Calculated properties

At the r²SCAN+rVV10 level, Na3CePr2S6 (C2/m) shows a first-neighbor distance r(Ce–S) of 2.86 Å, a first-neighbor distance r(Pr–S) of 2.87 Å and a first-neighbor distance r(Na–S) of 2.94 Å.

According to r²SCAN+U, Rb$_2$TlNiF$_6$ (#148) has a magnitude of the spin contribution to the nickel magnetic moment in the presence of SOC of 1.70 Bohr magnetons.

At the r2SCAN meta-GGA level, Y$_4$NSeS$_2$ (#10) shows an average QTAIM atomic volume of Y of 15.1 Å³, an average QTAIM atomic volume of N of 18.5 Å³, an average QTAIM atomic volume of Se of 28.7 Å³ and an average QTAIM atomic volume of S of 27.4 Å³.

According to r²SCAN+rVV10, C$_{12}$H$_{34}$Cl$_2$N$_4$O$_2$P$_2$Pt (#2) has a K$_0$ of 13 GPa.

According to r²SCAN+rVV10, LiNb$_6$Cl$_{19}$ (#51) has a hole effective mass along [100] of 3.0 m0, a c-axis hole effective mass of 5.2 m0 and a hole effective mass along [010] of 17 m0.

At the r2SCAN meta-GGA level, Rh$_4$PdPt$_2$ (#166) shows a DOS at E$_F$ with SOC of 1.43 per eV per atom.

At the r2SCAN meta-GGA level, Na$_5$B$_2$P$_3$O$_{13}$ (#4) shows an average QTAIM atomic volume of Na of 8.7 Å³, an average QTAIM atomic volume of B of 1.2 Å³, an average QTAIM atomic volume of P of 2.8 Å³ and an average QTAIM atomic volume of O of 16.4 Å³.

According to r2SCAN meta-GGA, CaAg$_5$In (#119) has a silver 4d occupation number per atom of 9.9, an occupied Ag 4d band centre relative to E$_F$ of -5.04 eV, an indium 5s occupation number per atom of 1.4, an occupied In 5s band centre relative to E$_F$ of -6.13 eV, an indium 5p occupation number per atom of 2.9 and an occupied In 5p band centre relative to E$_F$ of -3.06 eV.